First-principles data

h-BN (space group P63/mmc), C on N's site by r2SCAN+rVV10 -> Bader charge of the C atom (defect charge 0) -2.21 e, Bader charge of the C atom (defect charge -1) -2.67 e